DFT results

At the B2GP-PLYP-D3(BJ)//ωB97X-D3(BJ) level, the gas-phase dissociative electron attachment e⁻ + SiBr(NMe2)3 → SiBr(NMe2)2⁻ + NMe2 (remark: not checked against measurements) shows a thermochemical onset at 0 K of 2.45 eV. At the B2GP-PLYP-D3(BJ)//ωB97X-D3(BJ) level, the gas-phase dissociative electron attachment e⁻ + SiH2(iBu) → SiH(iBu) + H⁻ (remark: not checked against measurements) shows a thermochemical onset at 0 K of 2.37 eV. At the B2GP-PLYP-D3(BJ)//ωB97X-D3(BJ) level, the gas-phase dissociative electron attachment e⁻ + ZnMe2(PMe3) → ZnMe(PMe3) + CH3⁻ (remark: not checked against measurements) shows a thermochemical onset at 0 K of 3.12 eV. According to ωB97M-V//ωB97X-D3(BJ), the gas-phase dissociative electron attachment e⁻ + SiMe4 → SiMe3 + CH3⁻ (remark: not checked against measurements) has a thermochemical onset at 0 K of 3.97 eV. According to ωB97M-V//ωB97X-D3(BJ), the gas-phase dissociative ionization e⁻ + GeF4(NMe3) → GeF4 + NMe3⁺ + 2 e⁻ (remark: not checked against measurements) has a thermochemical onset at 0 K of 8.72 eV. At the PBE0-D3(BJ)//ωB97X-D3(BJ) level, the gas-phase ion-pair formation e⁻ + BH2(OtBu) → BH2⁻ + OtBu⁺ (rearranged) + e⁻ (remark: not checked against measurements; a ground state's spin is unsure) shows a thermochemical onset at 0 K of 11.34 eV. According to CCSD(T)//ωB97X-D3(BJ), the gas-phase dissociative ionization e⁻ + SiClBr2 → SiClBr⁺ + Br + 2 e⁻ (remark: not checked against measurements) has a thermochemical onset at 0 K of 11.52 eV. At the PBE0-D3(BJ)//ωB97X-D3(BJ) level, the gas-phase dissociative ionization e⁻ + RuEt → Ru + C2H5⁺ + 2 e⁻ (remark: not checked against measurements; a species has a lower, rearranged form; an atom's spin-orbit lowering may be too small) shows a thermochemical onset at 0 K of 10.22 eV. According to B2GP-PLYP-D3(BJ)//ωB97X-D3(BJ), the dipolar dissociation (DD) channel e⁻ + SiCl3(SH) → [SH]⁻ + [SiCl3]⁺ + e⁻ (gas phase) (remark: not checked against measurements) has a thermochemical onset at 0 K of 9.40 eV. At the ωB97M-V//ωB97X-D3(BJ) level, the gas-phase ion-pair formation e⁻ + P(vinyl) → P⁻ + C2H3⁺ + e⁻ (remark: not checked against measurements) shows a thermochemical onset at 0 K of 11.44 eV. According to r2SCAN-D4//ωB97X-D3(BJ), dissociative ionization of gaseous Sb(SiH3)3 to Sb(SiH3)2⁺ + SiH3 + 2e⁻ by electron impact (remark: not checked against measurements) has a thermochemical onset at 0 K of 10.50 eV. According to ωB97M-V//ωB97X-D3(BJ), ion-pair production in the gas phase (e + TaH2F → TaH2⁺ + F⁻ + e) (remark: not checked against measurements) has a thermochemical onset at 0 K of 10.91 eV.